DFT results

| Crystal | Space group | Case | Theory | Remark | Result |
|---|---|---|---|---|---|
| ScZnGaO4 | R3m | - | DFT (LDA) | - | calculated band gap 2.49 eV |
| Cs2FH | R-3m, #166 | [0001] axis strained uniaxially by +2.4% | DFT-PBE | without LO-TO splitting | highest zone-center phonon 587 cm⁻¹ |
| Mg4N4Zr | P-43m, #215 | (001) in-plane biaxial strain of +1% | TPSS | - | hole mass (harmonic mean over directions) 1.232 m_e |
| BiSbSe3 | Pnma, #62 | [010] axis strained uniaxially by -2% | DFT (LDA) | - | volume 26.4 Å³ per atom |